Calculated properties

We ran r²SCAN+rVV10 on Mo4S5SeTe2 [P3m1] (at 4 GPa) and found that its calculated band gap is 0.0 eV.
When a sheet of In2SeS (-2% biaxial strain in its plane) is calculated with HSE03, the calculated band gap is 2.5 eV.